First-principles data

formula, system, functional, remark, C_Q(²⁵Mg) [MHz], atomic spin population (Voronoi partitioning) [electrons]
periclase (magnesium oxide), "sodium-for-magnesium substitution complexed with a sodium-for-magnesium substitution, charge -1, spin 1/2, about C2v symmetry, nucleus: Mg with 6 O at 2.09 to 2.11 Å, 3.43 Å from the atom with the most spin, mean of 2 alike", PBEsol on HSE06 geometries, "HSE06, which gave the structure, may spread the hole too far", 0.47, -0.001